rhenium (Re) [P6$_{3}$/mmc, #194], isolated 1.19 nm thick (10$\bar{1}$0) slab, atomic layers: 10, termination: Re (both surfaces), as-cut outer layer spacing: 0.80 Å by r2SCAN -> density of states at the Fermi level 0.784 states/(eV atom)